DFT results

ordered Ga0.5Al1.5NP (No. 156); PBEsol; volume: 15.3 Å³ per atom
NbTa2AsP2 (No. 38); PBEsol; lowest optical phonon at the zone centre (negative if imaginary): 133.4 cm⁻¹
2H-VTe2, keeping the MoTe2 lattice; HSE03; largest spin moment on one atom: 1.420 μB
ordered In0.5Al0.5P0.25As0.75 (No. 156); rev-vdW-DF2; volume: 25.3 Å³ per atom
alpha-IrV, uniaxial strain ∥ [010]: -2.4%; HSE06; lowest optical phonon at the zone centre (negative if imaginary): 134.6 cm⁻¹
AuAsO2 (No. 11), (001)-plane biaxial strain: -1.6%; PBEsol; longest distance from Au to its first shell of neighbours: 2.067 Å; strain normal to the (001) plane: 1.980 %
Ca3SeC3 (No. 65), uniaxial strain ∥ [010]: +1.5%; PBEsol; lowest optical phonon at the zone centre (negative if imaginary): 48.83 cm⁻¹
ZnScTlSSe3 (P1); r²SCAN; density: 5.060 g/cm³; mean distance to the nearest neighbour: 2.447 Å; lattice constant a: 5.703 Å; lattice constant b: 5.789 Å; lattice constant c: 7.062 Å; mean distance from the Tl site to its 4 nearest neighbours: 2.647 Å
ZnNaAs (No. 194); MS2; formation energy: -0.38 eV per atom
NbCuO3 (No. 12), (001)-plane biaxial strain: -1%; HSE06; calculated band gap: 2.43 eV [experimental value: unstrained NbCuO3 (C2/m): band gap 2.0 eV (approximate value)]
CuLi3 (No. 25); r²SCAN; density of states within about 0.2 eV of the Fermi level: 0.370 states/eV per atom; mean Fermi velocity: 7.682 10⁵ m/s; Drude plasma energy (mean over directions): 6.548 eV; resistivity times mean free path, ρλ (mean over directions): 9.895 10⁻¹⁶ Ω m²
Mn3CrMo2 (No. 166); MS-PBEl; density of states within about 0.2 eV of the Fermi level: 1.329 states/eV per atom
Li2RhO2F (P-3m1); PBEsol; formation energy: -1.83 eV per atom
Zn2CdSe3 (No. 44), at p = 2 GPa; mBJ; calculated smallest direct gap: 2.432 eV
Al3In3As2Sb4 (No. 156), keeping the In3Al3P2Sb4 lattice; PET-MAD-S 1.6 (machine-learned potential); lowest optical phonon at the zone centre (negative if imaginary): 24.38 cm⁻¹
HgNa2SiS2Se2 (No. 5); PET-OMAD-S+D3(BJ) (machine-learned potential); bulk modulus: 39 GPa